DFT results

Ba6Sr2CaZn3 in Cmm2 by r²SCAN+SOC => V/N 45.3 Å³ per atom
Mo3RuN4 in P-3m1 by PET-MAD-S 1.6 (machine-learned potential) => V/N 9.9 Å³ per atom
Be3Zn3Te4Se2 in P1 by MACE-MPA-0 (machine-learned potential) => V/N 24.2 Å³ per atom
Fe2Co3Ge in P-3m1 by DFT-PBEsol => V/N 11.2 Å³ per atom